Simulation summary

Task: estimate the r2SCAN result for TaCa3N3 in Cmcm.
Answer: polaron effective mass m*p (electron) 0.76 m_0

Task: estimate the r2SCAN result for RhMgCuF6 in P42nm.
Answer: polaron effective mass m*p (electron) 4.6 m_0

Task: estimate the r2SCAN result for yttrium metaborate in Ibam.
Answer: polaron effective mass m*p (electron) 2.3 m_0

Q: What does r2SCAN+rVV10 and r2SCAN give for AuBS2 in C2/c?
A: The polaron effective mass m*p (electron) is 1.5 m_0.

Q: What does r2SCAN give for MgB2C2 in Cmce?
A: The polaron effective mass m*p (electron) is 0.63 m_0.

Task: estimate the r2SCAN result for NbBiCa2O6 in Cmc21.
Answer: polaron effective mass m*p (electron) 2.6 m_0

Task: estimate the r2SCAN result for AlSrGeH in P3m1.
Answer: polaron effective mass m*p (electron) 0.35 m_0 and hole-polaron mass m_pol 0.68 m_0

Q: What does r2SCAN give for BiSrO2I in Cmcm?
A: The polaron effective mass m*p (electron) is 1.1 m_0 and the hole-polaron mass m_pol is 7.6 m_0.

Task: estimate the r2SCAN result for CdBiS2Cl in Pnma.
Answer: polaron effective mass m*p (electron) 0.64 m_0

Q: What does r2SCAN give for Ag2BaO4 in I41/a?
A: The polaron effective mass m*p (electron) is 9.9 m_0.

Q: What does r2SCAN give for holmium titanate in Fd-3m?
A: The polaron effective mass m*p (electron) is 2.3 m_0.

Task: estimate the r2SCAN result for barium zinc tantalate in P-3m1.
Answer: polaron effective mass m*p (electron) 1.9 m_0

Q: What does r2SCAN+U+rVV10 and r2SCAN+U give for CoAsO4 in C2/m?
A: The polaron effective mass m*p (electron) is 1.9 m_0 and the hole-polaron mass m_pol is 8.6 m_0.

Task: estimate the r2SCAN+rVV10 and r2SCAN result for WO2Cl2 in Pmc21.
Answer: polaron effective mass m*p (electron) 1.4 m_0

Task: estimate the r2SCAN result for DyNiSb in F-43m.
Answer: polaron effective mass m*p (electron) 0.72 m_0

Q: What does r2SCAN give for scandium oxide in R-3c?
A: The polaron effective mass m*p (electron) is 5.3 m_0.

Task: estimate the r2SCAN result for PN2H in P212121.
Answer: polaron effective mass m*p (electron) 1.6 m_0

Task: estimate the r2SCAN result for Ti3O3N2 in Cm.
Answer: polaron effective mass m*p (electron) 3.0 m_0 and hole-polaron mass m_pol 2.5 m_0

Q: What does r2SCAN give for potassium ditellurite in P21/c?
A: The polaron effective mass m*p (electron) is 5.3 m_0.

Task: estimate the r2SCAN result for pyrochlore erbium titanate.
Answer: polaron effective mass m*p (electron) 2.6 m_0

Q: What does r2SCAN+rVV10 and r2SCAN give for SnHfS3 in Pnma?
A: The polaron effective mass m*p (electron) is 1.3 m_0.

Task: estimate the r2SCAN result for NbRhO4 in I41md.
Answer: polaron effective mass m*p (electron) 5.1 m_0

Task: estimate the r2SCAN+rVV10 and r2SCAN result for La3AsS6 in Cmc21.
Answer: polaron effective mass m*p (electron) 2.6 m_0

Q: What does r2SCAN give for ordered CaHf0.5Zr0.5O3 in P21/c?
A: The polaron effective mass m*p (electron) is 1.9 m_0.

Q: What does r2SCAN give for monoclinic yttrium oxide?
A: The polaron effective mass m*p (electron) is 2.8 m_0.

Q: What does r2SCAN give for Na2P2S6 in P21/m?
A: The polaron effective mass m*p (electron) is 8.2 m_0.

Q: What does r2SCAN give for rhombohedral boron carbide?
A: The polaron effective mass m*p (electron) is 1.5 m_0 and the hole-polaron mass m_pol is 0.83 m_0.

Q: What does r2SCAN+rVV10 and r2SCAN give for Bi3Mg3La in R-3?
A: The polaron effective mass m*p (electron) is 0.57 m_0.

Q: What does r2SCAN give for HfBi2SrO6 in R3?
A: The polaron effective mass m*p (electron) is 2.0 m_0.

Q: What does r2SCAN give for Y4N2Se2S in C2/m?
A: The polaron effective mass m*p (electron) is 1.5 m_0.

Q: What does r2SCAN give for magnesium dititanate in Cmc21?
A: The polaron effective mass m*p (electron) is 8.3 m_0 and the hole-polaron mass m_pol is 7.6 m_0.

Q: What does r2SCAN give for WPb2O5 in C2/m?
A: The polaron effective mass m*p (electron) is 3.1 m_0.